Simulation summary

| formula | symmetry | functional | remark | net magnetization [μB/atom] |
|---|---|---|---|---|
| SnO | Pca21 | PBE | - | 0.00 |
| AgTaS3 | Cmcm | BEEF-vdW | - | 0.00 |
| tetragonal iron(III) tantalate (FeTaO$_{4}$) | I4$_{1}$md | r²SCAN+U | - | 0.00 |
| orthorhombic Sr$_{2}$MnPdSi | Cmcm | PBE | - | 0.00 |
| tetragonal Rb$_{2}$MnF$_{5}$ | P4/mmm | PBE | - | 0.00 |
| trigonal La$_{2}$CBr$_{2}$ | P$\bar{3}$m1 | r²SCAN+rVV10 | - | 0.00 |
| monoclinic LaCuS$_{2}$ | P2$_{1}$/c | r²SCANh | - | 0.00 |
| tetragonal FeIrSbO$_{6}$ | P$\bar{4}$2$_{1}$m | r²SCAN | - | 0.00 |
| orthorhombic Tm$_{3}$Pd$_{4}$Ge$_{4}$ | Immm | PBE | 4f moments left out | 0.00 |
| triclinic Ca$_{5}$NiCd$_{4}$ | P$\bar{1}$ | r²SCAN | - | 0.00 |
| Na2MgBeH6 | P-1 | r²SCAN | - | 0.00 |
| LaGeCl7 | P-3 | HSEsol | - | 0.00 |
| cubic LuTaOs$_{2}$ | Fm$\bar{3}$m | r²SCAN | - | 0.00 |
| Pd2ZrSn | Fm-3m | r²SCAN | - | 0.00 |
| monoclinic AgMgGaTe$_{3}$ | Cm | r²SCAN | - | 0.00 |
| orthorhombic Rb$_{2}$CuMnBr$_{6}$ | Pbam | r²SCAN+rVV10 | - | 0.40 |
| orthorhombic Y(CN$_{2}$)I | Pmmn | r²SCAN+rVV10 | - | 0.00 |
| trigonal Mg$_{4}$NiS$_{5}$ | P$\bar{3}$m1 | r²SCAN | the magnetic order is undecided | 0.20 |
| monoclinic KLiAg$_{2}$S$_{2}$ | P2$_{1}$/m | r²SCAN+rVV10 | - | 0.00 |
| orthorhombic iron oxyfluoride (FeOF) | Ama2 | r²SCAN+U | - | 0.00 |
| monoclinic CsFe$_{2}$P$_{5}$O$_{16}$ | Pc | r²SCAN+U | - | 0.00 |
| orthorhombic GdPd$_{2}$Pt$_{2}$ | Cmmm | r²SCAN | - | 1.40 |
| tetragonal Ba$_{2}$Gd$_{5}$H$_{12}$ | I4/mmm | r²SCAN | - | 1.17 |
| monoclinic Ra$_{2}$AcNbO$_{6}$ | C2/m | r²SCAN | - | 0.00 |